{"formula": "polar orthorhombic (Pca21) Hf0.5Zr0.5O2 with Mg on 3.12% of the cation sites and compensating vacancies on 1.56% of the O sites", "case": "clamped to the polar phase's (111) plane at +1% biaxial strain, in its own lowest orientation, one quasi-random Zr16Hf15MgO63 cell", "xc": "r2SCAN+rVV10", "Mg effective coordination number": 5.4, "average bond length of Mg [Å]": 2.113, "Hf effective coordination number": 6.7, "average bond length of Hf [Å]": 2.134, "Zr effective coordination number": 6.6, "average bond length of Zr [Å]": 2.148}
{"formula": "tetragonal (P42/nmc) HfO2 with Mg on 6.25% of the cation sites and compensating vacancies on 3.12% of the O sites", "case": "clamped to the polar phase's (111) plane at +2% biaxial strain, in its own lowest orientation, one quasi-random Hf30Mg2O62 cell", "xc": "r2SCAN+rVV10", "remark": "the tetragonal cell is distorted, and is tetragonal only on average", "Mg effective coordination number": 4.9, "average bond length of Mg [Å]": 2.051, "Hf effective coordination number": 6.6, "average bond length of Hf [Å]": 2.138, "O effective coordination number": 3.4, "average bond length of O [Å]": 2.138}
{"formula": "wurtzite ZnO with Mg on 50% of the cation sites, with the dopants confined to every second basal plane", "case": "stress-free, Zn24Mg24O48 cell", "xc": "r2SCAN+rVV10", "Mg effective coordination number": 4.0, "average bond length of Mg [Å]": 1.962, "Zn effective coordination number": 4.0, "average bond length of Zn [Å]": 1.975, "O effective coordination number": 4.0, "average bond length of O [Å]": 1.969}
{"formula": "Hf0.5Zr0.5O2 with the monoclinic P21/c structure, Mg acceptors on 6.25% of the cation sublattice, O-site vacancies (3.12%) providing charge compensation", "case": "unstressed, disorder represented by a single Hf15Zr15Mg2O62 quasirandom cell", "xc": "r2SCAN+rVV10", "Mg effective coordination number": 5.7, "average bond length of Mg [Å]": 2.107, "Hf effective coordination number": 6.6, "average bond length of Hf [Å]": 2.120, "Zr effective coordination number": 6.5, "average bond length of Zr [Å]": 2.133}
{"formula": "Ba-doped rock-salt MgO (2 Ba replacing Mg in 16 formula units)", "case": "one quasi-random cell, stress-free, space group Fmm2", "xc": "r2SCAN+rVV10", "remark": "not checked against measurements; the rock-salt cell is partly reconstructed", "effective coordination number (ECoN) of Mg": 4.9, "maximum displacement d_max of Mg from its ideal site [Å]": 0.56, "maximum displacement d_max of O from its ideal site [Å]": 0.59}
{"formula": "Be-doped rock-salt MgO (6 Be replacing Mg in 16 formula units)", "case": "most stable of the configurations tested, unstressed, P1 space group", "xc": "r2SCAN+rVV10", "remark": "not checked against measurements; the rock-salt cell is probably only metastable; the rock-salt cell is far from its ideal form", "effective coordination number (ECoN) of Mg": 4.5, "maximum displacement d_max of Mg from its ideal site [Å]": 0.91, "maximum displacement d_max of O from its ideal site [Å]": 1.16}
{"formula": "Mg-doped, O-deficient tetragonal ZrO2 (P42/nmc) with Mg on 3.12% of cation sites and compensating vacancies on 1.56% of O sites", "case": "polar-phase (111) in-plane lattice, ε∥ = -2%, this phase in its lowest-energy epitaxial orientation, single quasirandom Zr31MgO63 supercell", "xc": "r2SCAN+rVV10", "Mg effective coordination number": 5.4, "average bond length of Mg [Å]": 2.106, "Zr effective coordination number": 6.7, "average bond length of Zr [Å]": 2.148, "O effective coordination number": 3.4, "average bond length of O [Å]": 2.147}
{"formula": "P42/nmc-phase Hf0.5Zr0.5O2 with 3.12% Mg cation substitution, charge-compensated by vacancies on 1.56% of O sites, plus uncompensated vacancies on another 3.12% of O sites", "case": "unstressed, disorder represented by a single Zr16Hf15MgO61 quasirandom cell", "xc": "r2SCAN+rVV10", "remark": "the tetragonal cell is distorted, and is tetragonal only on average", "Mg effective coordination number": 5.2, "average bond length of Mg [Å]": 2.118, "Hf effective coordination number": 6.5, "average bond length of Hf [Å]": 2.129, "Zr effective coordination number": 6.4, "average bond length of Zr [Å]": 2.150}
{"formula": "polar o-ZrO2 with 6.25% of the cations replaced by Mg and 3.12% of the O sites left vacant as compensation", "case": "(001) film, +2% epitaxial strain, one Zr30Mg2O62 SQS supercell", "xc": "r2SCAN+rVV10", "Mg effective coordination number": 5.3, "average bond length of Mg [Å]": 2.104, "Zr effective coordination number": 6.4, "average bond length of Zr [Å]": 2.147, "O effective coordination number": 3.3, "average bond length of O [Å]": 2.146}
{"formula": "wurtzite ZnO alloyed with Mg at 58.3% of the cation sites", "case": "unstressed, disorder represented by a single Mg28Zn20O48 quasirandom cell", "xc": "r2SCAN+rVV10", "Mg effective coordination number": 4.0, "average bond length of Mg [Å]": 1.964, "Zn effective coordination number": 4.0, "average bond length of Zn [Å]": 1.975, "O effective coordination number": 4.0, "average bond length of O [Å]": 1.968}
{"formula": "Mg-doped, O-deficient tetragonal HfO2 (P42/nmc) with Mg on 3.12% of cation sites and compensating vacancies on 1.56% of O sites", "case": "unstressed, disorder represented by a single Hf31MgO63 quasirandom cell", "xc": "r2SCAN+rVV10", "Mg effective coordination number": 4.8, "average bond length of Mg [Å]": 2.074, "Hf effective coordination number": 6.6, "average bond length of Hf [Å]": 2.132, "O effective coordination number": 3.3, "average bond length of O [Å]": 2.132}
{"formula": "HfO2 with the monoclinic P21/c structure, Mg acceptors on 3.12% of the cation sublattice, O-site vacancies (1.56%) providing charge compensation", "case": "polar-phase (111) in-plane lattice, ε∥ = +3%, this phase in its lowest-energy epitaxial orientation, single quasirandom Hf31MgO63 supercell", "xc": "r2SCAN+rVV10", "Mg effective coordination number": 5.8, "average bond length of Mg [Å]": 2.122, "Hf effective coordination number": 6.6, "average bond length of Hf [Å]": 2.126, "O effective coordination number": 3.4, "average bond length of O [Å]": 2.124}